First-principles data

orthorhombic Cd2GeAs4 in Pnma, #62, Li-on-Cd substitution (Li_{Cd}), substitution level 1/8; r²SCAN; substitution energy: -0.5 eV
MnFeGe in Pmmn, Os substituting for Fe, 1 in 8; r²SCAN; substitution energy: 0.5 eV
orthorhombic Mg2SiO4 in Cmc2_1, #36, Te-on-Mg substitution (Te_{Mg}) (4-fold site), substitution level 1/20; SCAN (remark: doubtful: it includes the strain energy of another functional's geometry); substitution energy: 9.7 eV
tetragonal Pb2CdS2Se in I4/mmm, #139, Bi-on-Pb substitution (Bi_{Pb}), substitution level 1/10; optB88-vdW (remark: doubtful: it includes the strain energy of another functional's geometry); substitution energy: 0.8 eV